DFT results

formula & system & theory & length of the newly formed Hf-C bond in the product [Å] \\
\hline
hydroxylated ($\bar{1}$11) surface of monoclinic HfO$_{2}$, bearing 2.3 terminal and 2.3 bridging OH groups per square nanometre & reaction O-Hf(NMe2)3* → O-Hf(NMe2)(NMeCH2)* + HNMe2 (hydrogen transfer between ligands; following O-H* + Hf(NMe2)4 → O-Hf(NMe2)3* + HNMe2; the grafted Hf is bonded to two O of the surface), lateral cell area of 1.31 nm² & r2SCAN+rVV10 & 2.22 \\